At the hybrid DFT (HSE06) level, orthorhombic Li2SiAs2 in Pna21 shows a computed band gap of 1.8 eV.
According to r²SCAN+U, triclinic FeNa4O5 in P-1 has an energy of formation of -1.4 eV per atom.
At the DFT (r2SCAN) level, rhombohedral CrMoB4 in R-3m shows a net moment of 0.0 μB per atom.
According to PBEsol+DMFT at 600 K, paramagnetic, lambda-MnO2 (double counting: following, kelvin: 600) has a gap of the paramagnet by DMFT of 2.2 eV, a paramagnet's largest lasting local moment along one axis by DMFT of 2.9 μB and a largest instantaneous local moment along one axis by DMFT of 3.15 μB. When MnO2 (pyrolusite, P42/mnm) is measured, the band gap is 0.25 eV.